Calculated properties

Calculations on a V_S–NH complex near the a-SiO₂/monolayer MoS₂ interface (1.5 Å from interface 1 in monolayer MoS₂) with HSE06+D3(BJ) (remark: one site in one model; shallow levels aren't counted) yield a thermodynamically stable charge state over the entire 1L-MoS₂ band gap of 0.00 e.

With HISS, we obtain for an S vacancy with added O near the interface of amorphous HfO₂ on monolayer MoS₂ (1.5 Å from interface 1 in monolayer MoS₂) (remark: one site in one model; shallow levels aren't counted) a thermodynamically stable charge state over the entire 1L-MoS₂ band gap of 0.00 e.

Calculations on an O vacancy with added H near the interface of amorphous Al2O3 on monolayer MoS2 (1.5 Å into the amorphous Al2O3 from interface 1) with TASK (remark: one site in one model; shallow levels aren't counted; the passivant doesn't stay bonded at the defect; includes a wider rearrangement of the stack; its depth differs with its charge) yield a thermodynamically stable charge state over the entire 1L-MoS₂ band gap of 3 e.